At the PBE0-D3(BJ)//ωB97X-D3(BJ) level, the product complex of the gas-phase ligand exchange Rh(C2H4)2(acac) + AlCl3 → Rh(C2H4)2Cl + Al(acac)Cl2 (singlet; acac: acetylacetonate) (remark: not checked against measurements) shows a ΔH(298 K) relative to separated reactants of -187.6 kJ mol⁻¹. At the HSE06 + transition-state theory with r2SCAN prefactors level, Cl interstitial in amorphous In-Ga-Zn-O (In:Ga:Zn = 1:4:1) (mean over sites) (remark: a learned potential made the glass; not checked against measurements; a lower hop is often missed; one hop doesn't show how mobile it is) shows a log10 of the Cl jump frequency per second via the lowest-barrier path, q = -1, at 100 °C of -6.1, a log10 of the Cl jump frequency per second via the lowest-barrier path, q = -1, at 250 °C of -0.6 and a log10 of the Cl jump frequency per second via the lowest-barrier path, q = -1, at 400 °C of 2.5. According to DD-r2SCAN, a substitutional silver impurity at the aluminum site in α-Al2O3 in R-3c (net spin 2 μB at charge 0 and 1 μB at charge -1) (remark: such values missed their lab check) has a vertical PL energy, conduction band electron captured by the defect at q = 0 of 5.09 eV, a vertical optical ionization energy, electron to the conduction band, initial charge state -1 of 7.61 eV, a vertical transition energy for radiative hole capture, initial charge state -1 of 2.53 eV and a vertical photoionization energy for hole emission from charge state 0 of 5.06 eV. According to HSE06 on r2SCAN geometries, an In atom (bonded to 5 O; to 4 O without the defect; 2.72 Å from the defect) at interstitial H (charge -1; as a hydroxyl; nearest metals In at 2.6 Å, In at 2.7 Å, In at 2.7 Å, In at 2.7 Å and In at 2.7 Å) in In-Ga-Zn oxide (amorphous, 4:1:1 metal atomic ratio) (remark: such values missed their lab check, which had only other elements; a learned potential made the glass; the structure isn't a minimum in HSE06; it may ionize in a larger cell; metals trap two of the electrons, and in HSE06 such forms are almost never as stable as charge +1) has a C_Q (e²qQ/h) of ¹¹⁵In of -252 MHz. According to r²SCAN, an O atom (bonded to 1 In and 2 Ga; 3.11 Å from the defect) at an O vacancy holding two H (charge 0; as two H on metals; the missing O was bonded to 3 Ga; nearest metals Ga at 1.6 Å, Ga at 2.1 Å, Ga at 2.4 Å, In at 3.3 Å and Ga at 3.4 Å) in amorphous indium-gallium oxide (1:1 In:Ga) (remark: such values missed their lab check; a learned potential made the glass; includes a lasting rearrangement of the glass) has a C_Q (e²qQ/h) of ¹⁷O of 5.71 MHz and a quadrupole asymmetry parameter η of 0.55. At the r²SCAN level, B on the Si site at the coincidence interface between B20 CoSi(001) and N-terminated TiN(111) (one solute atom per 1.15 nm², matched at 6:15 surface cells, rotated by 0°, TiN strained by 1.5% and -2.4%) (remark: not checked against measurements; an idealized interface, with no sites tried inside the TiN; r2SCAN probably overstates its magnetism; may not be fully relaxed; the host has moments that may be an artifact; the interface was relaxed in a higher electronic state) shows a substitutional-solute segregation energy to the CoSi fracture surface from bulk CoSi (negative for favorable segregation) of -0.26 eV. According to r2SCAN-D4/SMD//B3LYP-D4, the reaction of HF with Sc(OH)F(H2O)–NHSc(OH)2(H2O) (model compound for ScN) that cleaves the Sc–N linkage in aqueous solution (3 further explicit waters, etchant at 1 mol/L, a path on which the metal first binds the new group) (remark: this method missed its lab check; includes the metal's uptake of water; the metal may hold too few waters; forms with a further bridge, which can be much lower, were left out) has a relative Gibbs energy of the pre-reactive complex (25 °C, separated reactants as zero) of -99.0 kJ mol⁻¹, a ΔG_TS1 relative to the sum of the isolated reactants (Sc–F bond making, T = 25 °C) of -74.7 kJ mol⁻¹, a relative Gibbs energy ΔG of the intermediate (bond uncleaved, incoming non-water group bound to the metal, 25 °C, separated reactants as zero) of -124.1 kJ mol⁻¹, a free-energy change from the separated reactants to the second transition state (Sc–N bond scission accompanied by hydrogen transfer) at 25 °C of -85.0 kJ mol⁻¹ and a ΔG of the product complex vs. separated reactants (25 °C) of -187.8 kJ mol⁻¹. According to rev-vdW-DF2, the reaction CH3CH(CH3)OH* → CH3C(CH3)OH* + H* on Mo(110) precovered with 2.3 (Cp) per nm² (1.75 nm² cell) (remark: this method missed its lab check on clean surfaces' barriers) has an E_TS − E_IS, with the adsorbed reactant as initial state of 0.94 eV. At the HSE06 level, a Ga DB (N_3 back-bonds) with added F near the SiO2/GaN(1-100) interface (0.7 Å into the GaN from interface 2) (remark: one site in one model; the site was built around H, so may be tight; a lower structure may be missing; not checked against measurements) shows a F dissociation energy to an interstitial site 5.2 Å into GaN, E_F at E_V of GaN (positive if bound) of 3.36 eV, a binding energy of F (positive for bound) referenced to the F interstitial 5.2 Å deep in GaN, E_F at midgap of GaN of 3.36 eV and a ΔE_b (positive if bound) with respect to F_i 5.2 Å deep in the GaN, E_F = E_CBM(GaN) of 3.06 eV. According to LC-ωPBE-D3(BJ)/SMD//B3LYP-D4, cleavage of the Si–C bond in Si(OSiH3)2(OH)-CH3, a molecular model of low-k organosilicate glass, by aqueous HF + H3O⁺ (3 further explicit waters, etchant at 1 mol/L, its parts already together, associative path) (remark: this method missed its lab check) has a relative Gibbs energy of the pre-reactive complex (25 °C, separated reactants as zero) of 24.2 kJ mol⁻¹, a ΔG(separated reactants → TS1) for Si-F formation with 3 H transfers at 25 °C of 75.3 kJ mol⁻¹, a free energy ΔG of the reaction intermediate referenced to infinitely separated reactants (adduct, 25 °C) of 45.2 kJ mol⁻¹, a ΔG(25 °C) for separated reactants → TS2 (2 H transfers accompanying Si–C cleavage) of 166.2 kJ mol⁻¹ and a ΔG of the product complex vs. separated reactants (25 °C) of -77.8 kJ mol⁻¹. At the PBE0-D3(BJ) on a saddle from the learned potential OrbMol-v2 level, the gas-phase abstraction SiH(N(CH3)2)3 + F → Si(N(CH3)2)3 + HF (remark: not checked against measurements; DFT didn't confirm this saddle) shows a relative electronic energy of the doublet TS (separated reactants = 0) of -24.1 kJ mol⁻¹. According to rev-vdW-DF2//r2SCAN+rVV10, the etch step (*Si)(*SiH)2SiBr + HBr(g) → (*SiH)2SiBr2 + *SiH (HBr breaking the Si-Si back bond) on hydrogen-terminated silicon (110) with one Si-H bond per top-layer atom (1.25 nm² cell) (remark: r2SCAN+rVV10 missed its lab check on barriers) has a ΔE‡ relative to the adsorbed reactants of 2.14 eV, a transition-state energy minus the sum of the isolated reactant energies of 1.91 eV and a reverse activation energy of 2.34 eV.